DFT results

| Crystal | Space group | System | Method | Result | observed |
|---|---|---|---|---|---|
| GaN | P6_3/mmc, No. 194 | - | DFT (PBEsol) | ρ_calc 7.212 g/cm^3; average nearest-neighbor distance 2.129 Å; unit cell dimension a 2.971 Å; unit-cell parameter c 5.044 Å; shortest Ga nearest-neighbor distance 2.129 Å | GaN (P63mc): density 6.1 g/cm³ (298 K) |
| Nb2VRu3Si3 | Amm2, No. 38 | - | DFT (PBEsol) | ρ_calc 8.173 g/cm^3; average nearest-neighbor distance 2.474 Å; unit cell dimension a 3.684 Å; unit-cell parameter b 10.85 Å; unit-cell parameter c 6.344 Å; average nearest-neighbor distance at the 11-coordinate Nb site 2.789 Å | - |
| Ta2WC3 | Immm, No. 71 | - | DFT (PBEsol) | ρ_calc 15.05 g/cm^3; average nearest-neighbor distance 2.196 Å; unit cell dimension a 3.112 Å; unit-cell parameter b 4.412 Å; unit-cell parameter c 9.345 Å; average nearest-neighbor distance at the 6-coordinate W site 2.201 Å | - |
| Al2Sc2InGa2N7 | Imm2 | - | DFT (r2SCAN) | ρ_calc 5.757 g/cm^3; average nearest-neighbor distance 2.114 Å; unit cell dimension a 3.054 Å; unit-cell parameter b 4.374 Å; unit-cell parameter c 21.43 Å; average nearest-neighbor distance at the 6-coordinate Al site 2.129 Å | - |
| MgCu3O4 | Cm, No. 8 | - | DFT (PBE) | ρ_calc 4.893 g/cm^3; average nearest-neighbor distance 1.954 Å; unit cell dimension a 11.92 Å; unit-cell parameter b 3.231 Å; unit-cell parameter c 5.530 Å; lattice parameter β (conventional cell) 117.2 degrees | - |
| GaAs | - | - | DFT (LDA) | ρ_calc 5.433 g/cm^3; average nearest-neighbor distance 2.431 Å; unit cell dimension a 5.613 Å; average nearest-neighbor distance at the 4-coordinate As site 2.431 Å | density 5.32 g/cm³ (cubic, 298 K), a = 5.65 Å (unstrained) |
| κ-Fe3AlC | Pm-3m | +0.75% uniaxial strain along [001] | DFT (PBEsol) | ρ_calc 6.670 g/cm^3; average nearest-neighbor distance 2.011 Å; shortest C–neighbor distance in the first coordination shell 1.854 Å; maximum distance from C to its first-shell neighbors 1.870 Å; average transverse strain -0.135 % | - |
| CsAuC2N2 | R-3, No. 148 | - | DFT (r2SCAN) | ρ_calc 3.702 g/cm^3; average nearest-neighbor distance 1.637 Å; unit cell dimension a 8.081 Å; unit-cell parameter c 27.26 Å; average nearest-neighbor distance at the 6-coordinate Cs site 3.195 Å | - |
| InSb | - | - | DFT (PBEsol) | ρ_calc 5.666 g/cm^3; average nearest-neighbor distance 2.824 Å; unit cell dimension a 6.521 Å; average nearest-neighbor distance at the 4-coordinate In site 2.824 Å | density 5.7751 g/cm³ (zincblende, 300 K), a = 6.47 Å (single crystal, 300 K) |
| ZnSnN2 | R3m, No. 160 | - | DFT (PBEsol) | ρ_calc 6.546 g/cm^3; average nearest-neighbor distance 2.035 Å; unit cell dimension a 3.376 Å; unit-cell parameter c 16.35 Å; d_avg (Sn site to first-shell neighbours) 2.015 Å | - |
| Hf2ZrGe2O10 | R3m, No. 160 | - | DFT (PBEsol) | ρ_calc 8.296 g/cm^3; average nearest-neighbor distance 2.068 Å; unit cell dimension a 3.536 Å; unit-cell parameter c 41.79 Å; average nearest-neighbor distance at the 8-coordinate Ge site 2.085 Å | - |
| C2Si3 | C2/m, No. 12 | - | DFT (PBEsol) | ρ_calc 3.080 g/cm^3; average nearest-neighbor distance 1.887 Å; unit cell dimension a 5.423 Å; unit-cell parameter b 3.130 Å; unit-cell parameter c 13.87 Å; lattice parameter β (conventional cell) 97.36 degrees | - |
| RbGaCuP2 | P-4m2, No. 115 | - | DFT (LDA) | ρ_calc 4.066 g/cm^3; average nearest-neighbor distance 2.540 Å; unit cell dimension a 3.770 Å; unit-cell parameter c 8.067 Å; average nearest-neighbor distance at the 4-coordinate P site 2.374 Å | - |
| AgAlO2 | P3m1, No. 156 | - | DFT (r2SCAN) | ρ_calc 5.571 g/cm^3; average nearest-neighbor distance 1.869 Å; unit cell dimension a 3.041 Å; unit-cell parameter c 6.209 Å; average nearest-neighbor distance at the 4-coordinate Ag site 2.331 Å | - |
| PbGeAs2 | R3m | - | PBE+D3(BJ) | ρ_calc 5.945 g/cm^3; average nearest-neighbor distance 2.528 Å; unit cell dimension a 3.978 Å; unit-cell parameter c 26.27 Å; average nearest-neighbor distance at the 4-coordinate Ge site 2.507 Å | - |
| Al6P5As | Pmm2 | - | DFT (PBE) | ρ_calc 2.547 g/cm^3; average nearest-neighbor distance 2.391 Å; unit cell dimension a 3.921 Å; unit-cell parameter b 11.77 Å; unit-cell parameter c 5.536 Å; average nearest-neighbor distance at the 4-coordinate Al site 2.400 Å | - |